DFT results

Task: estimate the HSEsol+SOC result for 1T-nickel ditelluride.
Answer: DOS near E$_F$ (about ±0.2 eV) 0.407 states/eV per atom and Fermi-surface average of v$_F$ 6.351 10⁵ m/s

Task: estimate the LDA (VWN) result for orthorhombic RhPtMo$_2$ (#65).
Answer: DOS near E$_F$ (about ±0.2 eV) 0.755 states/eV per atom and Fermi-surface average of v$_F$ 4.581 10⁵ m/s

Q: What does GGA-PBEsol give for orthorhombic Rh$_2$MoW$_3$ (#42)?
A: The average volume per atom is 15.4 Å³ per atom.

Q: What does r²SCAN give for monoclinic PtCaAs$_2$O$_8$ (#12) (-1% (001) biaxial strain)?
A: The average volume per atom is 12.8 Å³ per atom.

Q: What does r²SCAN give for KLa2TaS4O2 (P-1)?
A: The static ε$_r$ is 27.3.

Q: What does GGA-PBEsol give for RbMoSeO6 (P312) (+2% uniaxial strain along [11-20])?
A: The average volume per atom is 15.9 Å³ per atom.

Q: What does GGA-PBEsol give for Ni4AgIn (Cmmm)?
A: The elastic Debye temperature θ$_D$ is 343.0 K.

Q: What does HSE give for RbK3S2 (P-4m2)?
A: The lowest zone-center optical phonon frequency (negative if imaginary) is 63.79 cm⁻¹.